Calculated properties

Ti (P63/mmc), dissolved Ru by RPBE on r2SCAN geometries (remark: the same calculation in r2SCAN missed its lab check on differences between solutes; this route is in doubt) → equilibrium activation energy of diffusion by vacancies, from its most stable site 2.53 eV